Computed values

With r2SCAN+U, we obtain for ZFO in No. 166 a largest atomic moment of 3.67 μB, a magnetisation of 0.00 T and a lead of parallel spins over the best other order of -173 meV per magnetic atom. Experimentally, ZnFe2O4 (Fd-3m) has an ordered moment of 4 μB (for Fe, 4.2 K). Experimentally, ZnFe2O4 (spinel, Fd-3m) has a saturation magnetisation of 0.319 T (film, nanostructure, sputtered, annealed 200 C in air, nanocrystalline, cation-disordered, field in plane).
With DFT (r2SCAN), we obtain for Y<sub>3</sub>Ge<sub>5</sub> in No. 43 a net magnetic moment of 0.00 μB/atom.
Calculations on ScBeP in No. 109 with DFT (r2SCAN) yield a bulk modulus of 123 GPa.
With DFT (r2SCAN), we obtain for Li<sub>2</sub>Mg<sub>3</sub>SnTe<sub>2</sub> in No. 156 a net magnetic moment of 0.00 μB/atom.